DFT results

MACE-MPA-0 (machine-learned potential) predicts that Mg2P4SiSn (space group No. 5) has a bulk modulus of 77 GPa.

PBE gives Zn2Bi (space group P6/mmm) a density of 8.578 g/cm³, a mean distance to the nearest neighbour of 2.760 Å, a lattice constant a of 4.391 Å, a lattice constant c of 3.939 Å and a mean distance from the Zn site to its 11 nearest neighbours of 3.159 Å.

PBE predicts that Cd3SeTe2 (space group P-3m1) has a density of 6.857 g/cm³, a mean distance to the nearest neighbour of 2.979 Å, a lattice constant a of 4.226 Å, a lattice constant c of 10.51 Å and a mean distance from the Cd site to its 6 nearest neighbours of 3.005 Å.

PBE gives AlAsGaSb (space group No. 160) (ε_biax = +0.8% in the (0001) plane) an energy relative to the unstrained cell of 1.128 meV/atom and a mean in-plane stress, positive in tension of 0.888 GPa.